Simulation summary

r2SCAN+rVV10 run on Si(001)-(2×1) slab with the remaining surface sites passivated by hydrogen, band of the C-Si stretch of SiH2 bonded to C and Cl (mixed with the Si-C stretch of C bonded to four Si; one mode per cell) at the reacting site after the step SiH2Cl2(g) → SiH2Cl* + Cl* (at the two atoms of one dimer (bare Si and bare C)), simulation cell of 2.4 nm² (remark: not checked against measurements; the product may have lower forms) finished: infrared intensity (per cell, field normal to the surface) = 48 km/mol
PBEsol run on hydroxylated α-cristobalite SiO2(101) (single silanols, 4.9 OH/nm²), band of the Si-O stretch of O bonded to Si and W (mixed with the W-O stretch of O bonded to Si and W; one mode per cell) at the reacting site after the step O-SiMe3* + WF6 → O-WF5* + SiMe3F (earlier: SiMe3(NMe2) binds at O-H and loses NMe2 as HNMe2), simulation cell of 1.6 nm² (remark: not checked against measurements; the product may have lower forms; rough, from few k-points) finished: infrared intensity (per cell, summed over both in-plane directions) = 29 km/mol
rev-vdW-DF2 run on hydroxylated α-Al2O3(0001), with 15.3 bridging OH per nm², band of the bend of CH bonded to two C (mixed with the C-C stretch of CH bonded to two C; the highest in wavenumber of 9 such; one mode per cell) at the reacting site after the step O-H* + SiPh(OMe)3 → O-SiPh(OMe)2* + MeOH, 1.4 nm² cell (remark: not checked against measurements; the product may have lower forms) finished: infrared intensity (per cell, field normal to the surface) = 0.3 km/mol
PBEsol run on hydroxylated MgO(111), with 13.1 bridging OH per nm², band of the O-H stretch of hydrogen-bonded OH bonded to three Mg (the lower in wavenumber of 2 such; one mode per cell) at the reacting site after the step O-H* + Hf(NMe2)4 → O-Hf(NMe2)3* + HNMe2, 0.9 nm² cell (remark: not checked against measurements; the product may have lower forms; rough, from few k-points) finished: infrared intensity (per cell, summed over both in-plane directions) = 520 km/mol
PBEsol run on β-Si3N4(0001) surface terminated with 6.0 NH2 and 6.0 NH per nm², band of the antisymmetric deformation of CH3 bonded to O (mixed with the antisymmetric deformation of CH3 bonded to C; 2 modes per cell) at the reacting site after the step N-H* + Hf(MeCp)2Me(OMe) → N-Hf(MeCp)2(OMe)* + CH4, simulation cell of 1.5 nm² (remark: not checked against measurements; the product may have lower forms) finished: infrared intensity (per cell, field normal to the surface) = 4.0 km/mol
r2SCAN+rVV10 run on clean Ru(0001), band of the Ru-O stretch of O bonded to Mo and Ru (the lower in wavenumber of 2 such; one mode per cell) at the reacting site before the step MoO2Cl* → MoO2* + Cl* (earlier: MoO2Cl2 dissociates at its bond to Cl), simulation cell of 1.0 nm² (remark: not checked against measurements) finished: infrared intensity (per cell, field normal to the surface) = 0.5 km/mol
PBEsol run on zinc-blende ZnS(110), with one H2S for each top Zn, a third of them split into SH and H, band of the S-H stretch of weakly hydrogen-bonded SH2 bonded to Zn (the 2nd highest in wavenumber of 3 such; one mode per cell) at the reacting site before the step S-H* + SiMe3(NMe2) → S-SiMe3* + HNMe2, 1.2 nm² cell (remark: not checked against measurements; rough, from few k-points) finished: infrared intensity (per cell, summed over both in-plane directions) = 1400 km/mol
rev-vdW-DF2 run on SH/H-terminated Ge(100)-(2×1) (one of each per dimer, all SH on the same side of the dimer row), band of the antisymmetric deformation of CH3 bonded to Si (6 modes per cell) at the reacting site after the step S-H* + SiMe3(NMe2) → S-SiMe3* + HNMe2, simulation cell of 1.3 nm² (remark: not checked against measurements; the product may have lower forms) finished: infrared intensity (per cell, field normal to the surface) = 7.3 km/mol
rev-vdW-DF2 run on a-InGaZnO4 terminated by OH at an areal density of 6.9 nm⁻², band of the Ga-O stretch of O bonded to Al, Ga and In (mixed with the Al-O stretch of O bonded to Al, Ga and In; skeletal bend at In bonded to five O; one mode per cell) at the reacting site after the step O-H* + AlMe3 → O-AlMe2* + CH4, simulation cell of 1.2 nm² (remark: not checked against measurements; one small patch, and a learned potential made the glass; the product may have lower forms) finished: infrared intensity (per cell, field normal to the surface) = 40 km/mol
rev-vdW-DF2 run on Ir(111) surface with a (2×2) overlayer of O in fcc hollows at 0.25 ML coverage, band of the symmetric C-H stretch of CH3 bonded to Pt (3 modes per cell) at the reacting site after the step Pt(MeCp)Me3 → C9H15Pt* + H* (Pt(MeCp)Me3 dissociates at a C-H bond of the ring's methyl), simulation cell of 1.0 nm² (remark: not checked against measurements; the product may have lower forms) finished: infrared intensity (per cell, field normal to the surface) = 22 km/mol
r2SCAN+rVV10 run on clean Cu(111), band of the bend of CH bonded to two C and Cu (the 8th highest in wavenumber of 8 such; one mode per cell) at the reacting site after the step RuCp2 → Ru(C5H5)* + C5H5*, simulation cell of 0.9 nm² (remark: not checked against measurements; the product may have lower forms) finished: infrared intensity (per cell, field normal to the surface) = 0.0 km/mol
rev-vdW-DF2 run on clean Mo(110), band of the antisymmetric C-H stretch of CH3 bonded to Al and Mo (one mode per cell) at the reacting site after the step AlMe3 → AlMe2* + Me*, simulation cell of 1.1 nm² (remark: not checked against measurements; the product may have lower forms) finished: infrared intensity (per cell, field normal to the surface) = 0.1 km/mol